Computed values

compound & space group & system & theory & result & observed \\
\hline
(11-20)-oriented Ir$_{2}$Rh$_{7}$ surface & P-31m & d$_{slab}$ = 7.0 Å & DFT-PBEsol & vacuum work function 5.02 eV & - \\
AsCo$_{2}$Te$_{2}$ & P6$_{3}$/mmc & sheet, 2L & PBEsol+DMFT & largest long-lived d-shell local moment in the paramagnetic state 0.110 μ_B; instantaneous d-shell moment (maximum over sites) 1.350 μ_B; quasiparticle mass renormalisation 1.254 & - \\
Hf$_{4}$MgN$_{5}$ & I4/m & neutral hafnium vacancy (V$_{Hf}$), 30 atoms per supercell & SG4 & density of states N(E) averaged over approximately E$_{F}$ ± 0.4 eV 0.170 states/eV per atom & - \\
SrCa2YSe4 & P2/m & neutral Sr interstitial, 32-atom cell, from the pure elements & rev-vdW-DF2 & formation enthalpy 4.47 eV & - \\
BaLaPSe & R3m & - & DFT-r2SCAN & theoretical band gap E$_{g}$ 1.18 eV & - \\
(010)-oriented In$_{2}$Sc$_{3}$Se$_{6}$ surface & C2/m & d$_{slab}$ = 5.8 Å & DFT-PBEsol & vacuum work function 4.91 eV & - \\
Cu$_{4}$In$_{5}$PbTi$_{6}$ & Amm2 & - & DFT-HSE06 & volume per atom 17.4 Å^3/atom & - \\
C$_{4}$Ge$_{3}$Si & Pm & gallium-on-silicon substitution (Ga$_{Si}$), site fraction 1/4 & DFT-HSE06 & ΔE$_{sub}$ -0.07 eV & - \\
S$_{5}$SeSr$_{6}$ & C2/m & - & DFT-r2SCAN & volume per atom 28.2 Å^3/atom & - \\
CaCuO$_{2}$ & Cmcm & - & PBEsol+DMFT & largest long-lived d-shell local moment in the paramagnetic state 0.794 μ_B; instantaneous d-shell moment (maximum over sites) 0.921 μ_B & - \\
β-magnesium orthosilicate & - & selenium-on-silicon substitution (Se$_{Si}$), site fraction 1/4 & CAM-B3LYP & theoretical largest E$_{g}$ near the Fermi energy 8.482 eV; theoretical HOMO-LUMO energy gap ΔE$_{HL}$ 8.482 eV & undoped Mg2SiO4 (forsterite, Pnma): band gap = 8.4 eV (single crystal) \\
Al$_{2}$NiTi$_{6}$ & P-62m & neutral titanium vacancy (V$_{Ti}$) (13-fold site), 27 atoms per supercell & DFT-HSE06 & density of states N(E) averaged over approximately E$_{F}$ ± 0.4 eV 0.620 states/eV per atom & - \\
HfMnIr2 & Fm-3m & Rh substituting for Ir, 1 in 16 & DFT-PBEsol & density of states N(E) averaged over approximately E$_{F}$ ± 0.4 eV 0.419 states/eV per atom; electron spin polarization in an energy window around E$_{F}$ -14.82 %; net spin magnetisation per cell 38.84 μ_B; largest on-site spin moment 3.874 μ_B & - \\
CuNi & Pnma & - & PBEsol+DMFT & largest long-lived d-shell local moment in the paramagnetic state 0.256 μ_B; instantaneous d-shell moment (maximum over sites) 1.003 μ_B; quasiparticle mass renormalisation 1.960 & - \\
La$_{2}$Mg$_{4}$PdPt & Amm2 & - & DFT-r2SCAN & formation energy per atom -0.65 eV per atom & - \\
(11-20)-oriented AlSbTeZn surface & R3m & d$_{slab}$ = 4.3 Å & HSE12 & ionization potential 5.88 eV & - \\